DFT results

CH3CNCH2 on Al/Cu-terminated θ-CuAl2(101) by rev-vdW-DF2 → net Bader charge of the adsorbate -1.68 e, adsorption-induced work function change at a coverage of one adsorbate per 1.41 nm² -0.43 eV, highest-frequency harmonic mode of the adsorbate 3033 cm-1
O2 adsorbed on CH3-precovered Ru(0001) with 5.9 CH3 per nm², simulation cell of 1.02 nm² in the surface plane by rev-vdW-DF2 (remark: an adsorbed state may be short-lived) → net Bader charge of the adsorbate -0.88 e, work function change upon adsorption, ΔΦ 0.66 eV, highest-frequency harmonic mode of the adsorbate 663 cm-1
SiH4 adsorbate on the NiSi(111) slab with mixed Ni–Si termination and a pre-existing Cl adlayer of 6.9 atoms/nm², simulation cell of 1.16 nm² in the surface plane by rev-vdW-DF2 → net Bader charge of the adsorbate 0.11 e, work function change upon adsorption, ΔΦ -0.31 eV, highest-frequency harmonic mode of the adsorbate 2229 cm-1
Ru(acac)2(CO) adsorbed on Al/Ru-terminated RuAl(110), acac: acetylacetonate by rev-vdW-DF2 → net Bader charge of the adsorbate -2.53 e, adsorption-induced work function change at a coverage of one adsorbate per 1.77 nm² -0.66 eV, highest-frequency harmonic mode of the adsorbate 3039 cm-1